Simulation summary

With DFT-HSE06, we obtain for Hf3Se2S4 in P-3m1 a computed band gap of 0.9 eV.

With HSE06+D3, we obtain for KCuBe2As2 in R-3m, rhombohedral a computed band gap of 1.2 eV.